C12H10CuN4O4 (P21/c, no. 14) / r²SCAN+rVV10 / magnetisation 0.039 T